DFT results

orthorhombic ordered GeAs$_{1.5}$P$_{0.5}$(011) slab (Pmm2)
functional: r²SCAN
specific surface energy: 0.48 J/m^2

tetragonal NiHf$_2$(211) slab (I4/mcm), no spin
functional: r²SCAN
specific surface energy: 2.02 J/m^2

tetragonal Bi$_2$Rh$_2$Sr(101) slab (P4/nmm)
functional: r²SCAN
specific surface energy: 0.73 J/m^2

Ag3Ge2Si3P6 (I-43m), (332) surface
functional: r²SCAN
remark: may be polar
specific surface energy: 1.06 J/m^2

monoclinic ScBiTe$_3$(010) slab (C2/c)
functional: r2SCAN+D4
specific surface energy: 0.30 J/m^2

cubic antiperovskite Sr$_3$SiO(110) slab (Pm-3m)
functional: r2SCAN+rVV10
specific surface energy: 0.75 J/m^2

Tc2Os3C (P-3m1), (01-11) surface
functional: r²SCAN
specific surface energy: 3.59 J/m^2

Li5BaYHgSb4 (P3m1), (0001) surface
functional: r²SCAN
specific surface energy: 0.39 J/m^2

tetragonal ordered In$_{0.5}$Al$_{0.5}$P(001) slab (P-4m2)
functional: r2SCAN+rVV10
specific surface energy: 1.26 J/m^2

Be6SnTe8 (P-42m), (102) surface
functional: r2SCAN+rVV10
remark: may be polar
specific surface energy: 0.58 J/m^2

tetragonal ScFeMgO$_4$(111) slab (P4$_1$22)
functional: r2SCAN+U
specific surface energy: 1.70 J/m^2

NF3 (I-43m), (411) surface
functional: r2SCAN+rVV10
specific surface energy: 0.05 J/m^2

cubic ordered MgSe$_{0.75}$S$_{0.25}$(110) slab (P-43m)
functional: r²SCAN
specific surface energy: 0.57 J/m^2

monoclinic CsWO$_2$F$_5$(021) slab (C2)
functional: r2SCAN+rVV10
specific surface energy: 0.23 J/m^2

trigonal Bi$_2$Y$_3$Ca$_3$Te$_4$(01-13) slab (P-3m1)
functional: r2SCAN+rVV10
specific surface energy: 0.66 J/m^2

cubic Co$_4$YLu(311) slab (F-43m)
functional: r²SCAN
specific surface energy: 1.69 J/m^2

PbSnGe2Te4 (R3m), (11-20) surface
functional: r2SCAN+rVV10
specific surface energy: 0.44 J/m^2

rhombohedral Nb$_3$TiLaSr$_3$O$_{12}$(40-41) slab (R-3m)
functional: r²SCAN
specific surface energy: 1.42 J/m^2

Ru2ZnAs2 (P-4c2), (113) surface
functional: r²SCAN
remark: perhaps lowered by a distortion
specific surface energy: 1.49 J/m^2

Ti3Pt3GaGeSi (Cm), (30-1) surface
functional: r²SCAN
specific surface energy: 1.71 J/m^2

rhombohedral Sc$_5$C$_2$S$_3$(10-17) slab (R-3m)
functional: r²SCAN
specific surface energy: 1.18 J/m^2

orthorhombic W$_2$TaSi$_6$(021) slab (C222)
functional: r²SCAN
specific surface energy: 2.06 J/m^2

orthorhombic Ga$_2$Se$_5$(100) slab (P2$_1$2$_1$2)
functional: r²SCAN
remark: perhaps lowered by a distortion
specific surface energy: 0.20 J/m^2

monoclinic TiHfZn$_2$N$_4$(102) slab (Pc)
functional: r²SCAN
specific surface energy: 1.32 J/m^2